Computed values

We ran HSE06+BSE on ZnZrO3 (R3c) and found that its refractive index n at 589 nm with electron-hole interaction is 2.223.

We ran G0W0+BSE on Ga2CaS4 (#97) and found that its refractive index n at 589 nm with electron-hole interaction is 2.342.

When CaSnO3 (R-3) (-4.5% biaxial strain in the (0001) plane) is calculated with HSE06+BSE, the refractive index n at 589 nm with electron-hole interaction is 1.978.

We ran HSE06+BSE on CaSrO2 (#166) and found that its refractive index n at 589 nm with electron-hole interaction is 2.030.

When Ca3BaO4 (#65) (at 3 gigapascals) is calculated with HSE06+BSE, the refractive index n at 589 nm with electron-hole interaction is 2.018.

We ran HSE06+BSE on Ga4SrBaO8 (#1) and found that its refractive index n at 589 nm with electron-hole interaction is 1.922.

We ran HSE06+BSE on YbKBr3 (#221) and found that its refractive index n at 589 nm with electron-hole interaction is 1.880.

We ran G0W0+BSE on CdMgS2 (#156) and found that its refractive index n at 589 nm with electron-hole interaction is 2.312.

We ran HSE06+BSE on orthorhombic AgCNS (#58) (+3% biaxial (001) strain at constant perpendicular cell length) and found that its refractive index n at 589 nm with electron-hole interaction is 2.103.

When zinc blende BeTe (+2.25% shear deformation between [110] and [001]) is calculated with HSE06+BSE, the refractive index n at 589 nm with electron-hole interaction is 3.017. In the lab, unstrained BeTe (F-43m) shows a refractive index of 2.65 (at 589 nm).

When YbBr2 (#164) is calculated with HSE06+BSE, the refractive index n at 589 nm with electron-hole interaction is 1.965.

When K2NiF4-type SnSr2O4 (#139) is calculated with HSE06+BSE, the refractive index n at 589 nm with electron-hole interaction is 2.040.

We ran HSE06+BSE on IrLaH6 (#166) (using the LaCrH6 cell parameters) and found that its refractive index n at 589 nm with electron-hole interaction is 2.728.

We ran HSE06+BSE on thortveitite-type In2Ge2O7 (#12) (-3.6% isotropic strain within the (100) plane) and found that its refractive index n at 589 nm with electron-hole interaction is 1.959.

When CdZn5B2P2O14 (#1) is calculated with HSE06+BSE, the refractive index n at 589 nm with electron-hole interaction is 1.829.

We ran HSE06+BSE on Al2LuLaO6 (#123) and found that its refractive index n at 589 nm with electron-hole interaction is 2.166.